DFT results

1. cubic Cu3Ga [Pm-3m]: LAK calculated VBM–CBM gap 0.00 eV
2. cubic Hf3Si [Pm-3m]: DFT-PBEsol calculated VBM–CBM gap 0.00 eV
3. ferroelectric NbLiO3 [R3c]: HSE06@PBE calculated VBM–CBM gap 5.45 eV; vs measured: band gap 4.0 eV (approximate value)
4. trigonal Pt2HfSe3Te3 [P3m1]: HSE06+D3(BJ) calculated VBM–CBM gap 0.00 eV
5. BaCaS2 [R-3m]: DFT-PBEsol calculated VBM–CBM gap 1.90 eV
6. rhombohedral Ba2TlNaBr6 [R3]: DFT-HSE06 calculated VBM–CBM gap 5.01 eV
7. orthorhombic Ag3Ru5 [Amm2], keeping the Ru5Rh3 lattice: DFT-HSE06 calculated VBM–CBM gap 0.00 eV
8. Y2ZnAl [Fm-3m]: OFR2 calculated VBM–CBM gap 0.00 eV
9. rhombohedral ordered SnSe0.5S1.5 [R-3m]: DFT-HSE06 calculated VBM–CBM gap 1.65 eV
10. tetragonal GaHg2AgS4 [I-42m], +2% (001) biaxial strain, out-of-plane dimension fixed: HISS+SOC calculated VBM–CBM gap 1.62 eV
11. antifluorite Na2Se [Fm-3m]: B3PW91 calculated VBM–CBM gap 3.42 eV
12. trigonal ordered Ga0.75Al0.25P0.5As0.5 [P3m1], +2.4% [1-100] uniaxial strain: mTASK calculated VBM–CBM gap 1.78 eV